wurtzite gallium(III) nitride (P6₃mc), pair made of In at the Ga position and Mg at the Ga position, charge 0, spin 1/2, about C1 symmetry, nucleus: Mg with 4 N at 2.03 to 2.05 Å, part of the defect, 2.05 Å from the atom with the most spin
functional: DFT-HSE06
remark: may not be the lowest state of this charge; the cell is far too small for this state; sensitive to the k-mesh; the isotropic part lacks core polarization
²⁵Mg A-tensor eigenvalue closest to zero: 2.34 MHz
magnesium-25 hyperfine interaction along the principal axis of second-strongest coupling: 2.98 MHz
largest-magnitude principal value of the ²⁵Mg hyperfine tensor: 3.01 MHz

magnesia (Fm-3m), pair made of Sc at the Mg position and a Mg monovacancy, charge +1, spin 1, about C2v symmetry, nucleus: Mg with 6 O at 2.06 to 2.12 Å, 2.12 Å from the atom with the most spin
functional: DFT-HSE06
remark: HSE06, which gave the structure, may spread the hole too far; the isotropic part lacks core polarization
²⁵Mg A-tensor eigenvalue closest to zero: 1.74 MHz
magnesium-25 hyperfine interaction along the principal axis of second-strongest coupling: 1.79 MHz
largest-magnitude principal value of the ²⁵Mg hyperfine tensor: 2.07 MHz

wurtzite aluminum nitride (P6₃mc), pair made of Ca at the Al position and Mg at the Al position, charge +1, spin 3/2, about Cs symmetry, nucleus: Mg with 4 N at 1.98 to 2.11 Å, part of the defect, 2.11 Å from the atom with the most spin
functional: DFT-HSE06
remark: a state with opposed spins is lower; the ground state is unsure; the isotropic part lacks core polarization
²⁵Mg A-tensor eigenvalue closest to zero: 1.02 MHz
magnesium-25 hyperfine interaction along the principal axis of second-strongest coupling: 1.88 MHz
largest-magnitude principal value of the ²⁵Mg hyperfine tensor: 1.93 MHz